Calculated properties

HSE06 hybrid DFT gives S on O's site next to Zr on Hf's site in monoclinic HfO2 (P21/c) (charge +1, spin 1/2, on the O site with 3 Hf at a mean 2.08 Å, about C1 symmetry, nucleus: Zr with 6 O at 2.04 to 2.23 Å and 1 S at 2.89 Å, part of the defect, 2.89 Å from the atom with the most spin) (remark: this charge is never the stable one) a ⁹¹Zr quadrupole coupling constant C_Q of -50.9 MHz, a nuclear quadrupole coupling asymmetry η of 0.70, a net spin within the atom's Voronoi cell of 0.024 electrons, an atomic s spin population ρ_s (PAW sphere) of 0.001 electrons, a local p-channel spin population (PAW-sphere projection) of 0.001 electrons and a N_d↑ − N_d↓ in the atom's PAW sphere of 0.008 electrons.
r2SCAN meta-GGA gives an In atom (bonded to 5 O at 2.05 to 2.25 Å) in In-Ga-Zn oxide (amorphous, 2:3:1 metal atomic ratio) (undefected host, quenched structure no. 5) (remark: such values missed their lab check, which had only other elements; a learned potential made the glass; the sign means little, as η is near 1) a ¹¹⁵In quadrupolar coupling constant C_Q of 182 MHz and an asymmetry parameter of the nuclear quadrupole interaction of 0.97.
r2SCAN + Kubo-Greenwood on PBEsol geometries predicts that randomly placed Pt atoms on Ni sites in NiAl (Pm-3m) (25.0 per 100 lattice sites, or 50% of the Ni sites, atoms at rest, averaged over directions) (remark: spin-orbit coupling, which is left out, would probably raise it) has an electrical resistivity in the T → 0 limit of 12.1 μΩ·cm and a ratio of residual resistivity ρ_0 to defect content of 0.48 μΩ cm per % of sites.
binary-encounter-Bethe (BEB) theory on Hartree-Fock orbitals with an ωB97M-V threshold predicts that gaseous SnMeBr3 (name: tribromo(methyl)tin) (remark: this method missed its lab check) has a maximum total EI cross section of 17.7 Å².
HSE06 on r2SCAN geometries gives an O atom (bonded to 1 In, 1 Ga and 1 Zn; 2.97 Å from the defect) at an O vacancy (charge 0; the missing O was bonded to 2 In, 1 Ga and 1 Zn; nearest metals Zn at 1.5 Å, Ga at 1.7 Å, In at 2.2 Å, In at 2.7 Å and In at 3.2 Å) in In-Ga-Zn oxide (amorphous, 3:2:1 metal atomic ratio) (remark: such values missed their lab check; a learned potential made the glass) a ¹⁷O C_Q of 3.76 MHz.
PBEsol on HSE06 geometries predicts that a Sb atom occupying a La lattice site (Sb(La)) in hexagonal La2O3 (defect charge +1, electron spin 1/2, point symmetry close to C_3v) (remark: this charge is never the stable one) has a net spin magnetization summed over all La sites of 0.04 electrons, a net spin magnetization summed over all O sites of 0.62 electrons and a net spin magnetization summed over all Sb sites of 0.33 electrons.
ωB97X-D3(BJ) predicts that the gas-phase protolysis TaBr5 + (CH3)2NNH2 → Ta(CH3N(CH3)NH)Br4 + HBr has a distance between the newly bonded Ta and N atoms in the first product of 1.92 angstrom, a MBO of the newly formed Ta–N bond in product 1 of 1.71, a Hirshfeld partial charge on the Ta atom of the first product of 0.53 e, a r(H–Br) for the bond formed in the second product of 1.42 angstrom and a H-Br Mayer BO (bond formed, product 2) of 0.99.
DFT (PBEsol) gives the polar Pca2₁ phase of ZrO2 with 3.12 cat.% La and 3.12 cat.% V (unstressed, one Zr30LaVO64 SQS, uniform polarization inversion, SA-type oxygen displacement across the cation planes, Pbcm structure on the path) (remark: not checked against measurements) a ΔE_sw (switching barrier) of 123.2 meV per formula unit, an energy difference between the reversed and initial states at fixed dopant positions of -1.6 meV per formula unit and a P_sp (half the switching charge along c) of 71.3 μC/cm².
HSE06 hybrid DFT predicts that Ga on Zr's site next to Ti on Zr's site in monoclinic ZrO2 (P21/c) (charge 0, spin 1/2, about C1 symmetry, nucleus: O with 3 Zr at 2.05 to 2.15 Å, 2.66 Å from the atom with the most spin) (remark: a lower, rearranged state exists) has a local p-channel spin population (PAW-sphere projection) of 0.020 electrons.
r2SCAN meta-GGA predicts that an O atom (bonded to 2 In and 1 Zn; 3.69 Å from the defect) at an O vacancy (charge 0; the missing O was bonded to 3 In; nearest metals In at 1.6 Å, In at 2.0 Å, In at 2.1 Å, Zn at 3.6 Å and Zn at 3.6 Å) in a-In-Zn-O (cation ratio In:Zn = 2:1) (remark: such values missed their lab check; a learned potential made the glass) has a ¹⁷O C_Q of 3.07 MHz and an asymmetry parameter of the nuclear quadrupole interaction of 0.58.
r2SCAN ΔSCF on r2SCAN+rVV10 geometries predicts that a C atom (bonded to 3 H and B, and to Ru of the surface; one of 3 alike) of intact adsorbed BMe3 on adsorbate-free Ru (0001) facet (adsorption density 0.99 nm⁻²) (remark: not checked against measurements) has a core-level C 1s binding-energy shift (relative to C bonded to 3 H and B in gaseous BMe3, after adding the adsorbate-free surface's work function) of -1.16 eV, an initial-state part of the C 1s shift (relative to C bonded to 3 H and B in gaseous BMe3, after adding the adsorbate-free surface's work function) of 1.91 eV and a final-state (screening) part of the C 1s shift (relative to C bonded to 3 H and B in gaseous BMe3, after adding the adsorbate-free surface's work function) of -3.07 eV.
RPBE on rescaled r2SCAN geometries gives the bound I–vacancy pair, with the vacancy on the Al site, in OsAl (Pm-3m) (I coordination: 8 Os + 6 Al) (remark: not checked against measurements; the lowest interstitial has a host atom off its site, which may take a high barrier to reach; the small cell strains the interstitial, raising its energy; the lone vacancy reconstructs, with one Os atom moved from its own site to a site of Al) a binding energy of interstitial iodine to the vacancy excluding ZPE (positive for attraction) of 8.05 eV and an I–vacancy binding energy (relative to interstitial I, positive for attraction, with r2SCAN ZPE correction) of 8.05 eV.
rev-vdW-DF2//r2SCAN+rVV10 predicts that the etch step (*O)SiF3 + HF(g) → *OH + SiF4(g) (HF breaking the last Si-O back bond, with a neighbouring group of the surface as the proton's relay; once the site has reacted with 2 HF; the site also has a dative bond to *NH2) on amorphous Si2N2O terminated with 1.7 NH2, 3.4 OH and 3.4 NH groups per nm² (at the Si initially bonded to F at 1.64, 1.64 and 1.67 Å, N at 1.74 Å and O at 1.77 Å, breaking its 1.77 Å bond, 1.18 nm² cell) (remark: not checked against measurements; its edge-sharing tetrahedra may be unusually reactive; one patch of a glass that a learned potential made; one site of one small amorphous model; other bonds change too; the reference surface relaxed to a lower form; the surface is metastable, as it has a lower form) has an energy of the separated products relative to the separated reactants of -0.26 eV and a reaction energy ΔE_r (free reactants to adsorbed products, desorption excluded) of -0.47 eV.
RPBE ΔSCF on r2SCAN+rVV10 geometries gives a Cl atom (bonded to Si, and to Ir of the surface) of intact adsorbed SiMe2Cl2 on adsorbate-free Ir (111) facet (adsorption density 0.98 nm⁻²) (remark: its lab check passed, but had no case like this; at best metastable, as a reacted form is lower) a binding energy of the Cl 2p3/2 photoemission line (zero at the Fermi level, calibrated using one measured line) of 199.33 eV.
r2SCAN+rVV10 gives tetragonal P42/nmc Hf0.75Zr0.25O2 with Ti substituting 6.25% of the cations (fully relaxed Hf23Zr7Ti2O64 supercell, one special quasi-random structure) (remark: the tetragonal cell is distorted, and is tetragonal only on average; the cell is held, and may deform if free) an average transverse effective charge Z*_T of Ti of 5.06 e, an average transverse effective charge Z*_T of Hf of 5.29 e, an average transverse effective charge Z*_T of Zr of 5.38 e and an average transverse effective charge Z*_T of O of -2.65 e.
DFT (PBEsol) predicts that GdScO3 crystallized in a perovskite lattice ((111)-oriented film under -2% biaxial strain, space group P21/c) (remark: not checked against measurements) has a strain energy relative to the unstrained cell of 39.2 meV per formula unit and an average in-plane stress (tensile positive) of -4.2 GPa.